DFT results

According to r²SCAN+rVV10, the band of the bend of OH bonded to Si (the 3rd highest in wavenumber of 3 such; one mode per cell) at the reacting site after the step O-H* + Hf(NEtMe)4 → O-Hf(NEtMe)3* + HNEtMe on amorphous SiO2 surface model (OH coverage = 4.1 nm⁻²) (1.5 nm² surface cell) (remark: not checked against measurements; one small patch, and a learned potential made the glass; the product may have lower forms) has an IIR per cell (E ⊥ surface) of 3.7 km/mol.
According to r²SCAN+rVV10, the band of the bend of SiH bonded to Ge and two Si (2 modes per cell) at the reacting site after the step Si2H6(g) → Si2H5* + H* (at the two atoms of one dimer (bare Si and bare Si)) on clean Si0.75Ge0.25(001)-2×1 (2.4 nm² surface cell) (remark: not checked against measurements; this method's intensities are noisy on Si and Ge, and weak ones by twofold or more; the product may have lower forms) has an IIR per cell (E ⊥ surface) of 0.1 km/mol.
According to PBEsol, the band of the bend of NH bonded to Mo and Si (the higher in wavenumber of 2 such; one mode per cell) at the reacting site after the step N-H* + MoO2Cl2 → N-MoO2Cl* + HCl on dimerized Si(100)-(2×1) slab with one Si–NH2 and one Si–H bond per dimer (all Si–NH2 on the same side of the row) (1.2 nm² surface cell) (remark: not checked against measurements; the product may have lower forms) has an IIR per cell (E ⊥ surface) of 15 km/mol.
At the rev-vdW-DF2 level, the band of the N-H stretch of hydrogen-bonded NH2 bonded to two Si (the lower in wavenumber of 2 such; one mode per cell) at the reacting site before the step N-MoF5* + NH3 → N-MoF4(NH2)* + HF (earlier: MoF6 binds at N-H and loses F as HF; one surface proton had also moved) on β-Si3N4(0001) with 6.0 NH2/nm² and 6.0 NH/nm² (1.5 nm² surface cell) (remark: not checked against measurements) shows an IIR per cell (E ⊥ surface) of 4.1 km/mol.
At the rev-vdW-DF2 level, the band of the Ru-B stretch of B bonded to two Cl and three Ru (mixed with the skeletal bend at B bonded to two Cl and three Ru; one mode per cell) at the reacting site after the step BCl3 → BCl2* + Cl* on bare Ru(0001) surface (1.0 nm² surface cell) (remark: not checked against measurements; the product may have lower forms) shows an IIR per cell (E ⊥ surface) of 1.7 km/mol.
At the PBEsol level, the band of the bend of OH bonded to two Al (the higher in wavenumber of 2 such; one mode per cell) at the reacting site before the step O-H* + SiH2Cl2 → O-SiH2Cl* + HCl on hydroxyl-covered (0001) face of alpha-Al2O3 with 15.3 bridged OH groups/nm² (1.4 nm² surface cell) (remark: not checked against measurements) shows an IIR per cell (E ⊥ surface) of 1.2 km/mol.
According to r²SCAN+rVV10, the band of the O-H stretch of OH bonded to Ge (3 modes per cell) at the reacting site before the step O-H* + MoO2Cl2 → O-MoO2Cl* + HCl on Ge(100)-(2×1), with one OH and one H on each dimer, and every OH on the same side of the row (1.3 nm² cell) (remark: not checked against measurements; this method's intensities are noisy on Si and Ge, and weak ones by twofold or more) has an IIR per cell (E ⊥ surface) of 60 km/mol.
According to PBEsol, the band of the bend of OH bonded to two Hf (the higher in wavenumber of 2 such; one mode per cell) at the reacting site after the step O-H* + SiMe2(NMe2)2 → O-SiMe2(NMe2)* + HNMe2 on hydroxylated m-HfO2(-111) surface (OH coverage: 2.3 nm⁻² terminal, 2.3 nm⁻² bridging) (1.3 nm² surface cell) (remark: not checked against measurements; the product may have lower forms) has an IIR per cell (E ⊥ surface) of 0.0 km/mol.
According to PBEsol, the band of the N-H stretch of hydrogen-bonded NH bonded to three Al (one mode per cell) at the reacting site after the step N-H* + SiMe3(NMe2) → N-SiMe3* + HNMe2 on AlN(10-10), with one NH2 on each top Al and one H on each top N (0.9 nm² cell) (remark: not checked against measurements; the product may have lower forms) has an IIR per cell (E ⊥ surface) of 31 km/mol.
According to r²SCAN+rVV10, the band of the in-plane vibration of H bonded to three Co (the lower in wavenumber of 2 such; one mode per cell) at the reacting site after the step EtSH → SEt* + H* (EtSH dissociates at a bond to H) on bare Co(0001) surface (0.8 nm² surface cell) (remark: not checked against measurements; the product may have lower forms) has an IIR per cell (E ⊥ surface) of 0.0 km/mol.
According to PBEsol, the band of the Si-Si stretch of SiH2 bonded to two Si (mixed with the Si-Si stretch of SiH3 bonded to Si; motion of the slab's own bonds; one mode per cell) at the reacting site after the step Si2H6(g) → Si2H5* + H* (at the two atoms of one dimer (bare Si and bare Si)) on clean Si0.25Ge0.75(001)-2×1 (2.5 nm² surface cell) (remark: not checked against measurements; the product may have lower forms; rough, from few k-points) has a total in-plane IR intensity per cell (both components added) of 28 km/mol.